Simulation summary

Q: What does r2SCAN+rVV10 give for a surface Co atom (bonded to 9 Co, and to Cl of the adsorbate; level with the adsorbate-free surface's top heavy atom; one of 6 alike) beside reacted Si(nPr)Cl3 (split into C3H7ClSi (on Co) and 2 × Cl (on Co)) on bare Co(0001) (coverage 1.19 per nm²) (remark: other products may be lower)?
A: The minimum Co–Co bond length is 2.38 angstrom, the maximum bond distance r_max(Co–Co) is 2.53 angstrom and the Co–Cl(ads) bond length is 2.34 angstrom.